When a neutral Ta antisite on the Hf site in HfTaC2 [R-3m, #166] (28-atom simulation cell) is calculated with PBEsol, the mean outward shift of the defect site's first shell of neighbours is -0.032 Å and the largest shift of a host atom is 0.033 Å.
When a neutral Sc monovacancy (site 1 of 2) in Y2Sc3N5 [R-3m, #166] (30-atom simulation cell) is calculated with LDA, the mean outward shift of the defect site's first shell of neighbours is 0.171 Å and the largest shift of a host atom is 0.174 Å.